DFT results

When an O atom (bonded to 1 In and 2 Ga; 3.19 Å from the defect) at interstitial H (charge -1; as a hydroxyl; nearest metals Zn at 2.5 Å, In at 2.7 Å, In at 2.7 Å, Ga at 2.9 Å and Ga at 3.6 Å) in reduced-density amorphous InGaZnO4 (ρ = 4.75 g cm⁻³) is calculated with HSE06 on r2SCAN geometries (remark: such values missed their lab check; a learned potential made the glass; it may ionize in a larger cell; metals trap two of the electrons, and in HSE06 such forms are almost never as stable as charge +1), the electric quadrupole coupling constant C_Q of the O-17 nucleus is 4.42 MHz.